With HSE06, we obtain for H interstitial close to the Si(001)/HfSiO4 interface (6.8 Å into the amorphous HfSiO4 from interface 1, the upper (001) face of Si against HfSiO4, bonded to 1 O at charge +1, bonded to 1 Hf at charge -1) (remark: one site in one model) a total spin magnetisation in charge state +1 of 0.00 Bohr magnetons, a closest-neighbor bond length of the H atom, to O, charge state +1 of 0.963 Å and an IAO-based partial atomic charge on H at total charge +1 of 0.41 e. With HSE06, we obtain for oxygen interstitial close to the amorphous HfO2/amorphous InGaZn4O7 interface (in amorphous HfO2, 2.4 Å away from interface 1, relaxed coordination 3 × Hf + 1 × O in charge state +2 and 4 × Hf in charge state -2) (remark: one site in one model; the defect moves or rebonds away from this site) a total spin magnetisation in charge state +2 of 0.00 Bohr magnetons, a shortest bond distance from the O atom, to a neighboring O, charge state +2 of 1.443 Å and an IAO-based partial atomic charge on O at total charge +2 of -0.39 e. With HSE06, we obtain for a C dangling bond with three Si neighbors and an added Cl atom near the 4H-SiC(0001)/Al2O3 interface (d = 1.1 Å into 4H-SiC, interface 2: Al2O3/C-face 4H-SiC(000-1)) (remark: one site in one model; the passivant doesn't stay bonded at the defect; the defect moves or rebonds away from this site; its depth differs with its charge) a total spin magnetisation in charge state -1 of 1 Bohr magnetons, a closest-neighbor bond length of the Cl atom, to Al, charge state -1 of 2.287 Å, an IAO-based partial atomic charge on Cl at total charge -1 of -0.08 e and a highest Hirshfeld atomic spin density, on C, q = -1 of 0.58 Bohr magnetons. Calculations on an O-vacancy defect with NH added, near the a-HfO2/a-SiO2 heterointerface (at a depth of 0.3 Å in amorphous HfO2 from interface 1) with HSE06 (remark: one site in one model) yield a total spin magnetisation in charge state 0 of 0.00 Bohr magnetons. Calculations on a single arsenic vacancy near the interface of fully strained Al0.25Ga0.75As on (001)-oriented GaAs (z = 7.8 Å into Al0.25Ga0.75As, with z = 0 at interface 2, site surrounded by 1 Al and 3 Ga nearest neighbours) with HSE06 (remark: one site in one model) yield a total spin magnetisation in charge state -1 of 0.00 Bohr magnetons and a shortest distance between neighbouring atoms across the vacancy, Al-Ga, charge state -1 of 2.81 Å. With HSE06, we obtain for a C vacancy near the SiO2/4H-SiC(11-20) interface (4H-SiC side of interface 1, depth 0.7 Å, site with 4 Si neighbors) (remark: one site in one model; the defect moves or rebonds away from this site) a total spin magnetisation in charge state 0 of 0.00 Bohr magnetons and a smallest Si-Si interatomic distance across the vacant site (charge state 0) of 2.98 Å. With HSE06, we obtain for a single arsenic vacancy near the interface of fully strained In0.5Ga0.5As on (001)-oriented InP (z = 9.6 Å into In0.5Ga0.5As, with z = 0 at interface 2, site surrounded by 2 Ga and 2 In nearest neighbours) (remark: one site in one model; the defect moves or rebonds away from this site) a total spin magnetisation in charge state -3 of 0.00 Bohr magnetons and a shortest distance between neighbouring atoms across the vacancy, Ga-In, charge state -3 of 2.66 Å. With HSE06, we obtain for an N vacancy with added O near the interface of SiO2 on Si3N4 (model 2) (0.0 Å into the amorphous Si3N4 from interface 1) (remark: one site in one model) a total spin magnetisation in charge state -1 of 0.00 Bohr magnetons, a closest-neighbor bond length of the O atom, to Si, charge state -1 of 1.598 Å and an IAO-based partial atomic charge on O at total charge -1 of -0.91 e. With HSE06, we obtain for a Si dangling bond (backed by three O) with added S near the interface of SiO2 on Si(110) (4.3 Å into the amorphous SiO2 from interface 2) (remark: one site in one model) a total spin magnetisation in charge state 0 of 1 Bohr magnetons, a closest-neighbor bond length of the S atom, to Si, charge state 0 of 2.085 Å, an IAO-based partial atomic charge on S at total charge 0 of -0.20 e and a highest Hirshfeld atomic spin density, on S, q = 0 of 0.81 Bohr magnetons. Calculations on an O vacancy with added H near the interface of amorphous Al2O3 on ZnO(11-20) (0.5 Å into the amorphous Al2O3 from interface 1) with HSE06 (remark: one site in one model; the passivant doesn't stay bonded at the defect; its depth differs with its charge) yield a total spin magnetisation in charge state +3 of 0.00 Bohr magnetons, a closest-neighbor bond length of the H atom, to O, charge state +3 of 0.979 Å and an IAO-based partial atomic charge on H at total charge +3 of 0.39 e. With HSE06, we obtain for Cr_W point defect in 1L Janus WSSe (2H), free-standing (remark: may be a broken-symmetry spin state; such sites, shapes and spins missed their lab check) a net spin magnetic moment (q = +1) of 1 Bohr magnetons, a net spin magnetic moment (q = 0) of 0.0 Bohr magnetons and a net spin magnetic moment (q = -1) of 1 Bohr magnetons. With HSE06, we obtain for V_O defect in the interface region of a-La2O3 on a-SiO2 (2.4 Å deep in the a-La2O3 layer measured from interface 1, bonded to 3 La) (remark: one site in one model; a broken-symmetry spin state) a total spin magnetisation in charge state -2 of 0.00 Bohr magnetons, a smallest La-La interatomic distance across the vacant site (charge state -2) of 3.81 Å and a highest Hirshfeld atomic spin density, on La, q = -2 of -0.20 Bohr magnetons. With HSE06, we obtain for an O vacancy with added H near the interface of SiO2 on Si0.75Ge0.25(001) strained to Si (at a depth of 5.6 Å in amorphous SiO2 from interface 1) (remark: one site in one model) a total spin magnetisation in charge state -1 of 0.00 Bohr magnetons, a closest-neighbor bond length of the H atom, to Si, charge state -1 of 1.453 Å and an IAO-based partial atomic charge on H at total charge -1 of -0.14 e. Calculations on an O vacancy near the interface of orthorhombic Hf0.5Zr0.5O2(100) on amorphous Al2O3 (2.1 Å from interface 2 on the o-Hf0.5Zr0.5O2 side, site with 1 Hf and 2 Zr neighbours) with HSE06 (remark: one site in one model) yield a total spin magnetisation in charge state -1 of 1 Bohr magnetons, a smallest Zr-Zr interatomic distance across the vacant site (charge state -1) of 3.26 Å and a highest Hirshfeld atomic spin density, on Zr, q = -1 of 0.27 Bohr magnetons. With HSE06, we obtain for Si-site P complexed with H in the vicinity of the Si(001)–HfO2 interface (in the silicon, 8.5 Å away from interface 1 with HfO2, top (001) face) (remark: one site in one model; the passivant doesn't stay bonded at the defect) a total spin magnetisation in charge state +2 of 0.00 Bohr magnetons. Calculations on an Al dangling bond backed by three N, with the Al replaced by Si, near the Si3N4/polar Al0.25Ga0.75N interfaces (in Al0.25Ga0.75N, 0.7 Å from the metal-polar Al0.25Ga0.75N(0001)/Si3N4 interface (no. 1)) with HSE06 (remark: one site in one model) yield a total spin magnetisation in charge state +1 of 1 Bohr magnetons, a closest-neighbor bond length of the Si atom, to N, charge state +1 of 1.790 Å, an IAO-based partial atomic charge on Si at total charge +1 of 1.07 e and a highest Hirshfeld atomic spin density, on Si, q = +1 of 0.53 Bohr magnetons. With HSE06, we obtain for an O vacancy with added N near the interface of amorphous SiO2 on amorphous InGaZnO4 (5.6 Å into the amorphous SiO2 from interface 1) (remark: one site in one model; the passivant doesn't stay bonded at the defect; its depth differs with its charge) a total spin magnetisation in charge state +5 of 0.00 Bohr magnetons, a closest-neighbor bond length of the N atom, to O, charge state +5 of 1.063 Å and an IAO-based partial atomic charge on N at total charge +5 of 0.56 e. With HSE06, we obtain for an O-vacancy defect with NH added, near the a-Al2O3/a-InGaZnO4 heterointerface (at a depth of 0.2 Å in amorphous InGaZnO4 from interface 1) (remark: one site in one model; the passivant doesn't stay bonded at the defect) a total spin magnetisation in charge state +6 of 0.00 Bohr magnetons. With HSE06, we obtain for a V_N–H complex near the Al2O3/Al0.25Ga0.75N(0001) interface (1.5 Å deep in Al0.25Ga0.75N, interface 1, Ga-face (0001) Al0.25Ga0.75N/Al2O3) (remark: one site in one model; the passivant doesn't stay bonded at the defect; its depth differs with its charge) a total spin magnetisation in charge state +2 of 0.00 Bohr magnetons, a closest-neighbor bond length of the H atom, to O, charge state +2 of 1.006 Å and an IAO-based partial atomic charge on H at total charge +2 of 0.38 e. With r2SCAN, we obtain for an extra Mg atom in amorphous SiOₓ with x = 1.75 (charge q = 0, average of all cells) (remark: the glass is a bond-switching model) a total spin magnetic moment at the top of the migration barrier of 0.0 Bohr magnetons, a closest-atom distance from Mg in the transition-state configuration for migration of 2.19 Å and an elastic strain energy of the glass network at the migration transition state of 2.94 eV. Calculations on a V_O–2H complex near the interface of SiO2 on the polar GaN faces (depth 0.7 Å in a-SiO2 from interface 1 with the Ga face (0001) of GaN) with HSE06 (remark: one site in one model) yield a total spin magnetisation in charge state +1 of 1 Bohr magnetons and a highest Hirshfeld atomic spin density, on Ga, q = +1 of 0.52 Bohr magnetons. Calculations on the H-decorated V_O near the interface between amorphous Al2O3 and the (-201) face of β-Ga2O3 (depth 3.3 Å in β-Ga2O3 (from interface 1)) with HSE06 (remark: one site in one model) yield a total spin magnetisation in charge state +1 of 0.00 Bohr magnetons, a closest-neighbor bond length of the H atom, to Ga, charge state +1 of 1.624 Å and an IAO-based partial atomic charge on H at total charge +1 of -0.18 e. Calculations on an N vacancy with added 2 H near the interface of Si3N4 on the polar faces of GaN (1.4 Å into the amorphous Si3N4 from interface 2, the N face, (000-1), of GaN against Si3N4) with HSE06 (remark: one site in one model) yield a total spin magnetisation in charge state +1 of 0.00 Bohr magnetons. With HSE06, we obtain for missing O atom near the interface of an Al2O3 film on Si(001) (0.5 Å into amorphous Al2O3 from interface 2, the lower Si(001) face against Al2O3, site bonded to 1 Al + 1 Si) (remark: one site in one model) a total spin magnetisation in charge state 0 of 0.00 Bohr magnetons and a shortest distance between neighbouring atoms across the vacancy, Si-Al, charge state 0 of 2.57 Å.